First-principles data

Task: estimate the r²SCAN result for Pd2La2Ca (P4/mbm).
Answer: unit-cell parameter a 8.072 Å, length of lattice vector c 4.159 Å, theoretical density 6.505 g cm⁻³, avg. NN distance rNN 3.085 Å and shortest interatomic contact 2.997 Å

Q: What does HSE06+D3 give for Mo2S3Se (Pmc21)?
A: The unit-cell parameter a is 3.166 Å, the b is 5.477 Å, the length of lattice vector c is 12.65 Å, the theoretical density is 5.558 g cm⁻³, the avg. NN distance rNN is 2.399 Å and the average interlayer distance d is 6.324 Å.